## zircon (ZrSiO₄), zirconium-site ruthenium
DD-RSH-CAM results
highest stable charge: 2 e